DFT results

| Formula | Space group | System | Method | Result |
|---|---|---|---|---|
| Ca₂Pd₃AuSn₄ | P-4m2, No. 115 | - | DFT (r2SCAN) | lightness in the CIE L*a*b* color space 83; a* (CIELAB colour) -1; CIELAB b* (+ yellow, − blue) 19; C* 19 |
| Fe₅B₆ | Cmmm, No. 65 | - | DFT (r2SCAN) | interband imaginary permittivity ε″ at 0.5 eV 60; interband imaginary permittivity ε″ at 0.75 eV 40; interband imaginary permittivity ε″ at 1 eV 28; interband imaginary permittivity ε″ at 1.25 eV 22; interband imaginary permittivity ε″ at 1.5 eV 19; interband imaginary permittivity ε″ at 2 eV 17 |
| LuNiGe | Pnma | - | DFT (r2SCAN) | nearest-neighbour Ni–Ge distance 2.41 Å; nearest-neighbour Lu–Ni distance 2.85 Å |
| ZnS | P3m1, No. 156 | - | r2SCAN shifted to the HSE06 gap | direct absorption edge (α = 1 μm⁻¹) 3.41 eV; theoretical absorption onset energy minus bandgap 0.02 eV; direct absorption edge (α = 10 μm⁻¹) 4.56 eV; direct optical absorption coefficient α at λ = 589 nm 0.00 per μm; ideal PCE at 0.5 μm absorber thickness (direct transitions only) 1.6 % |
| La₂Zn₁₅Ga₂ | R-3m, No. 166 | - | DFT (r2SCAN) | electric field gradient Vzz at La -0.40 ×10²¹ V/m²; EFG asymmetry parameter η at the La site 0.00; La NQCC (absolute value) 1.99 MHz; highest zero-field quadrupole resonance frequency of the La nuclei 0.426 MHz; electric field gradient Vzz at Ga -6.26 ×10²¹ V/m²; EFG asymmetry parameter η at the Ga site 0.00 |
| CsLiPbCl₆ | P312, No. 149 | - | hybrid DFT (HSE06) | theoretical direct band gap 2.98 eV; theoretical SOC-corrected band gap 2.96 eV; theoretical minimum direct band gap with spin-orbit coupling 2.96 eV |
| Sc₃RuGa₂AlGe₂ | Amm2, No. 38 | Mössbauer hyperfine parameters of 99Ru | DFT (r2SCAN) | Ru Mössbauer isomer shift with respect to ruthenium metal -0.26 mm/s; Ru Mössbauer quadrupole coupling constant e²qQ 0.16 mm/s; electric field gradient Vzz at Ru 2.08 ×10²¹ V/m²; EFG asymmetry parameter η at the Ru site 0.94 |
| Mn₃Fe₅ | Cmmm, No. 65 | - | DFT (r2SCAN) | D(EF) 0.63 per eV per atom |
| Ga₄Sb₂O₉ | Pbam, No. 55 | - | DFT (r2SCAN) | E above hull 0.0 meV per atom; cohesive energy of the solid 4.66 eV/atom; mass per unit volume 5.77 g/cc; heat of formation with spin-orbit effects included -1.857 eV/atom |
| FePt5 | Amm2 | - | DFT (r2SCAN) | formation energy per atom -0.13 eV/atom |
| HfFe₆Ga₆ | Immm, No. 71 | - | DFT (r2SCAN) | closest Fe–Fe contact distance 2.48 Å; nearest-neighbour Fe–Ga distance 2.52 Å; nearest-neighbour Hf–Ga distance 2.80 Å |
| Sc₂RuPdGa₄ | Amm2, No. 38 | - | DFT (r2SCAN) | spectral reflectance R(λ) at 450 nm 51 %; spectral reflectance R(λ) at 550 nm 46 %; spectral reflectance R(λ) at 633 nm 52 %; spectral reflectance R(λ) at 650 nm 53 % |
| Fr₂PuBr₆ | P-3m1, No. 164 | - | r2SCAN+rVV10 | theoretical electronic band gap 1.03 eV |
| Ba₄CaMn₂O₉ | P321, No. 150 | - | hybrid DFT (HSE06) | theoretical direct band gap 4.12 eV |
| C₁₅H₁₉ClN₂Pd | P-1, No. 2 | - | r2SCAN with spin–orbit coupling | spin-orbit-induced spin splitting in the valence band 0.00 meV; valence-band spin-splitting coefficient α 0.00 eV Å; magnitude of the conduction-band spin splitting 0.00 meV; k-linear conduction-band spin-splitting coefficient 0.00 eV Å |
| Sr₄TlSb₃O | I4/mcm, No. 140 | - | r2SCAN+rVV10 | bare conduction-electron plasma energy Ep 1.52 eV; minimum unscreened plasma energy over polarizations 0.92 eV; energy of the lowest-lying plasmon 11.51 eV; fraction of incident sunlight absorbed by an opaque specimen 63 %; visible light transmittance of a 10 nm film 40 %; spectral width of the hyperbolic regime 0.00 eV |
| La₄Ag₃In₂ | C2/m, No. 12 | - | DFT (r2SCAN) | electric field gradient Vzz at In -3.16 ×10²¹ V/m²; EFG asymmetry parameter η at the In site 0.55; In NQCC (absolute value) 58.9 MHz; highest zero-field quadrupole resonance frequency of the In nuclei 9.58 MHz |
| Cu2MnS3 | Cmc21 | - | DFT (r2SCAN) | net magnetization 0.50 μB/atom |
| ScNiRhAl | F-43m, No. 216 | - | DFT (r2SCAN) | interband imaginary permittivity ε″ at 0.5 eV 30; interband imaginary permittivity ε″ at 0.75 eV 13; interband imaginary permittivity ε″ at 1 eV 23; interband imaginary permittivity ε″ at 1.25 eV 17; interband imaginary permittivity ε″ at 1.5 eV 18; interband imaginary permittivity ε″ at 2 eV 8.0 |
| Hg3HfS2Cl6 | P21/c | - | r2SCAN+rVV10 | valence band DOS mass 4.6 m_e; NV (300 K) 2.5e+20 per cm³; energy separation between the two highest valence bands 0.00 eV |
| CoSeS | P2₁3, No. 198 | - | hybrid DFT (HSE06) | theoretical bandgap Eg for a single spin orientation 2.40 eV |
| Ruddlesden-Popper K₃Ni₂F₇ | - | - | hybrid DFT (HSE06) | max abs(m) in Ni atomic spheres 1.74 μ_B |
| LiMn₂Cr₃O₈ | R3m, No. 160 | - | hybrid DFT (HSE06) | max abs(m) in Mn atomic spheres 3.98 μ_B; max abs(m) in Cr atomic spheres 2.44 μ_B |
| CsPuBr₂Cl₆ | P-1, No. 2 | - | r2SCAN+rVV10 shifted to the HSE06 gap | theoretical absorption onset energy minus bandgap 0.34 eV; direct absorption edge (α = 10 μm⁻¹) 2.90 eV; direct optical absorption coefficient α at λ = 589 nm 3.1 per μm; ideal PCE at 0.5 μm absorber thickness (direct transitions only) 18.6 % |
| Ca₂AuGeSi₂ | Fmmm, No. 69 | - | DFT (r2SCAN) | interband imaginary permittivity ε″ at 0.5 eV 14; interband imaginary permittivity ε″ at 0.75 eV 22; interband imaginary permittivity ε″ at 1 eV 17; interband imaginary permittivity ε″ at 1.25 eV 8.9; interband imaginary permittivity ε″ at 1.5 eV 8.7; interband imaginary permittivity ε″ at 2 eV 16 |
| BaSn₂P₂ | R-3m, No. 166 | - | r2SCAN+rVV10 | mean Bader atomic volume of barium 26.9 Å³; mean Bader atomic volume of tin 25.3 Å³; mean Bader atomic volume of phosphorus 29.7 Å³ |
| C4H6AgN3 | I-42d | - | r2SCAN+rVV10 | theoretical electronic band gap 3.14 eV |
| Ca3PdAl3Si2 | P-62m | - | DFT (r2SCAN) | Pd NQCC (absolute value) 9.03 MHz; highest zero-field quadrupole resonance frequency of the Pd nuclei 2.71 MHz; electric field gradient Vzz at Al -1.68 ×10²¹ V/m²; EFG asymmetry parameter η at the Al site 0.32; Al NQCC (absolute value) 5.96 MHz; highest zero-field quadrupole resonance frequency of the Al nuclei 1.75 MHz |
| VWCoIr | Pmmm, No. 47 | - | DFT (r2SCAN) | 400–700 nm absorption cross section per volume of a sphere in water in the small-particle limit 8.5 μm²/μm³; 700–1350 nm absorption cross section per volume of a sphere in water in the small-particle limit 3.4 μm²/μm³ |
| Rb₆BaCl₈ | Fm-3m, No. 225 | - | r2SCAN+rVV10 | rubidium 4p occupation number per atom 6.0; barycentre of the filled part of the Rb 4p band referenced to the valence band edge Ev -8.13 eV; barium 5p occupation number per atom 6.0; barycentre of the filled part of the Ba 5p band referenced to the valence band edge Ev -9.81 eV; chlorine 3p occupation number per atom 5.8; barycentre of the filled part of the Cl 3p band referenced to the valence band edge Ev -0.34 eV |
| Sn(SH)I | C2/m | - | hybrid DFT (HSE06) | theoretical electronic band gap 2.06 eV |
| Fe₂Rh₄ZnGa | P4/mmm, No. 123 | - | DFT (r2SCAN) | electric field gradient Vzz at Ga 0.04 ×10²¹ V/m²; EFG asymmetry parameter η at the Ga site 0.00; Ga NQCC (absolute value) 0.168 MHz; highest zero-field quadrupole resonance frequency of the Ga nuclei 0.084 MHz |